First-principles data

We ran ωB97M-V//ωB97X-D3(BJ) on gaseous CoCp(thf) (name: (cyclopentadienyl)(tetrahydrofuran)cobalt) and found that its spin multiplicity of the lowest electronic state is 3.
We ran ωB97M-V//ωB97X-D3(BJ) on gaseous Re(CH3O)F5 and found that its spin multiplicity M of the ground electronic state is 2.
We ran ωB97M-V//ωB97X-D3(BJ) on gaseous Mo((CH3)3CNH)F4 and found that its spin multiplicity M of the ground electronic state is 2.
When gaseous WCl2F3 is calculated with ωB97M-V//ωB97X-D3(BJ), the spin multiplicity M of the ground electronic state is 2.
We ran ωB97M-V//ωB97X-D3(BJ) on gaseous Ru(acac)3 (acac: acetylacetonate) and found that its spin multiplicity M of the ground electronic state is 2.
When gaseous Co(acac)(CO)⁺ (cation of: (acetylacetonato)(carbonyl)cobalt) is calculated with ωB97M-V//ωB97X-D3(BJ), the spin multiplicity of the lowest electronic state is 4.
We ran ωB97M-V//ωB97X-D3(BJ) on gaseous W(CO)4(NMe3)⁻ (anion of: tetracarbonyl(trimethylamine)tungsten) and found that its spin multiplicity of the lowest electronic state is 2.
When gaseous Ir(CH3O)2F4 is calculated with ωB97M-V//ωB97X-D3(BJ), the spin multiplicity M of the ground electronic state is 4.